We ran DFT (r2SCAN) on NaMg14Nb in P-6m2 (+3% biaxial strain in the (11-20) plane, other dimensions held) and found that its average DOS within approximately ±0.4 eV of the Fermi level is 0.525 states/eV per atom. When HfTi5N6 in P-1, no. 2 (under biaxial strain of +2.4% in the (100) plane, other dimensions fixed) is calculated with DFT (r2SCAN), the average DOS within approximately ±0.4 eV of the Fermi level is 0.410 states/eV per atom, the elastic strain energy is 23.56 meV per atom and the ⟨σ∥⟩ (tension positive) is 14.66 GPa. When Ag6PbO5 in I4mm is calculated with DFT-PBE (remark: doubtful), the average DOS within approximately ±0.4 eV of the Fermi level is 0.237 states/eV per atom. We ran DFT (r2SCAN) on HfMo2N3 in P63/mmc and found that its average DOS within approximately ±0.4 eV of the Fermi level is 0.329 states/eV per atom. We ran WC on Pd7Se2 in P21/c, no. 14 ((010)-plane biaxial strain: -3.6%) and found that its average DOS within approximately ±0.4 eV of the Fermi level is 0.569 states/eV per atom. We ran rSCAN on Ti6C5 in C2/m, no. 12 and found that its average DOS within approximately ±0.4 eV of the Fermi level is 0.283 states/eV per atom. We ran DFT (LDA) on Pb2Cd3ZnSe6 in P4/mmm (at 2 GPa) and found that its average DOS within approximately ±0.4 eV of the Fermi level is 0.219 states/eV per atom. When Ti4GeSi7 in C2, no. 5 (+3% strain along the [001] axis, no transverse cell relaxation) is calculated with DFT (LDA) (remark: doubtful: the average over energy may be far from the value at the Fermi level itself, and can even change the other way), the average DOS within approximately ±0.4 eV of the Fermi level is 0.370 states/eV per atom. We ran DFT-PBE on TaSi5C5Sn in P3 (+3% uniaxial strain along [11-20], other dimensions held) and found that its average DOS within approximately ±0.4 eV of the Fermi level is 0.231 states/eV per atom, its elastic strain energy is 9.096 meV per atom and its uniaxial stress σ (positive in tension) is 7.688 GPa. When W2ReO9 in Cmmm, no. 65 is calculated with DFT (r2SCAN), the average DOS within approximately ±0.4 eV of the Fermi level is 0.131 states/eV per atom. When MnCoPt6 in P4mm, no. 99 (+1.5% axial strain in the [100] direction) is calculated with DFT-PBEsol, the average DOS within approximately ±0.4 eV of the Fermi level is 1.126 states/eV per atom, the largest local magnetic moment (spin contribution) is 3.651 Bohr magnetons, the elastic strain energy is 2.296 meV per atom and the uniaxial stress σ (positive in tension) is 3.361 GPa. We ran DFT-PBEsol on TaNb3O8 in Pmmm, no. 47 ((001)-plane biaxial strain: +1%) and found that its average DOS within approximately ±0.4 eV of the Fermi level is 0.482 states/eV per atom, its elastic strain energy is 3.890 meV per atom and its ⟨σ∥⟩ (tension positive) is 5.669 GPa. When SnSi11 in C222, no. 21 (at the lattice parameters of GeSi11) is calculated with DFT (LDA), the average DOS within approximately ±0.4 eV of the Fermi level is 0.356 states/eV per atom. We ran LAK on AuAg12In3 in Pmmm, no. 47 (+0.8% axial strain in the [010] direction) and found that its average DOS within approximately ±0.4 eV of the Fermi level is 0.274 states/eV per atom. We ran AM05 on WGe2SiO8 in Immm, no. 71 and found that its average DOS within approximately ±0.4 eV of the Fermi level is 0.238 states/eV per atom. When WNb3S8 in P-6m2, no. 187 (under biaxial strain of +2% in the (0001) plane, other dimensions fixed) is calculated with LDA (VWN) (remark: doubtful), the average DOS within approximately ±0.4 eV of the Fermi level is 0.529 states/eV per atom.